RuPt2NiAl4 [I4/mmm], neutral Ni-on-Ru antisite, 32-atom cell, from the pure elements; WC (remark: doubtful: it includes the strain energy of another functional's geometry); formation energy: 0.51 eV
Nb2V5Mo5 [C2/m], neutral V vacancy (next to 6 Mo, 4 Nb and 4 V), 36-atom cell, from the pure elements; r2SCAN+SOC (remark: doubtful: it includes the strain energy of another functional's geometry); formation energy: 4.04 eV
RuTlTeO6 [P312], neutral Cu interstitial, 27-atom cell, from the pure elements; DFT (PBEsol); formation energy: 0.70 eV
IrMg₃Pt₂Y₃ [P31m], neutral vacant platinum site (VPt), 27-atom cell, from the pure elements; optB88-vdW (remark: doubtful: it includes the strain energy of another functional's geometry); formation energy: 3.34 eV
InGa6Sb7 [R3m], neutral In-on-Sb antisite (site 3 of 7), 42-atom cell, from the pure elements; DFT (LDA) (remark: doubtful: it includes the strain energy of another functional's geometry); formation energy: 1.22 eV
Pt₃Rh₈ [C2/m], neutral vacant rhodium site (VRh) (site 2 of 4), 33-atom cell, Rh-rich; DFT (PBEsol); formation energy: 1.51 eV
Ag₄LaMg₅ [P4/mmm], neutral vacant silver site (VAg) (site 1 of 2), 40-atom cell, from the pure elements; DFT (r2SCAN); formation energy: 0.80 eV
GeSSe₃Sn [P3m1], neutral sulfur antisite on the tin site (SSn) (next to 3 S and 3 Se), 36-atom cell, from the pure elements; rVV10 (remark: doubtful: it relaxed to a cell whose proportions differ from the given one's by over 8%); formation energy: 2.01 eV
AgCrS₄Ti [P2/m], neutral chromium antisite on the titanium site (CrTi), 28-atom cell, from the pure elements; DFT (PBEsol); formation energy: 2.38 eV
NiSi₂Sr [R3m], neutral native silicon interstitial (Siᵢ), 32-atom cell, from the pure elements; BEEF-vdW (remark: doubtful: it includes the strain energy of another functional's geometry); formation energy: 1.51 eV
Hf₃P [Cmcm], neutral vacant phosphorus site (VP), 24-atom cell, Hf-rich; hybrid DFT (HSE06) (remark: doubtful: it includes the strain energy of another functional's geometry); formation energy: 1.39 eV
Mg2Ag3Cd3 [P-6m2], neutral Cd vacancy, 24-atom cell, from the pure elements; PET-MAD-S 1.6 (machine-learned potential); formation energy: 0.74 eV
AlIn₄P₄Sb [Imm2], neutral lithium interstitial (Liᵢ), 30-atom cell, from the pure elements; DFT (r2SCAN); formation energy: 0.32 eV
Pd5SnSe [P4/mmm], neutral Se-on-Pd antisite (12-fold site), 28-atom cell, from the pure elements; DFT (r2SCAN); formation energy: 1.53 eV
Zr2N2O [I4/mmm], neutral N vacancy, 25-atom cell, from the pure elements; DFT (PBEsol); formation energy: 3.74 eV
Al₂Mo₅W [P-4m2], neutral vacant tungsten site (VW), 32-atom cell, from the pure elements; r2SCAN+SOC; formation energy: 3.38 eV
MgZn5S5Se [P3m1], neutral Zn-on-Mg antisite, 48-atom cell, from the pure elements; PET-OMat-S (machine-learned potential); formation energy: 1.17 eV
CrInO₃ [R-3], neutral hydrogen interstitial (Hᵢ), 40-atom cell, from the pure elements; DFT (PBEsol); formation energy: 1.50 eV
GeSi₁₅ [Pmm2], neutral vacant silicon site (VSi) (site 10 of 11), 32-atom cell, Ge-rich; DFT (r2SCAN); formation energy: 3.86 eV
Y8GeAs4S3 [R-3m], neutral Y vacancy (next to 3 As, 1 Ge and 2 S), 32-atom cell, from the pure elements; DFT (r2SCAN); formation energy: 4.38 eV
AsTe₂ [P2₁], neutral vacant arsenic site (VAs) (site 1 of 2), 36-atom cell, As-rich; rVV10; formation energy: 1.01 eV
IrMg₆Pd₂ [P-3m1], neutral vacant palladium site (VPd), 36-atom cell, from the pure elements; AM05 (remark: doubtful: it includes the strain energy of another functional's geometry); formation energy: 1.97 eV
Se₆TiZr₂ [P-3m1], neutral hydrogen interstitial (Hᵢ), 36-atom cell, from the pure elements; optB88-vdW (remark: doubtful: it includes the strain energy of another functional's geometry); formation energy: 2.34 eV
Y2Ni2Cu3 [C2/m], neutral Cu vacancy (6-fold site), 28-atom cell, from the pure elements; DFT (PBEsol); formation energy: 1.53 eV